DFT results

Formula  Symmetry  Case  Theory  Work function Φ [eV]
tetragonal ScTi2N3  I4/mmm, no. 139  (110) facet  r²SCAN  2.47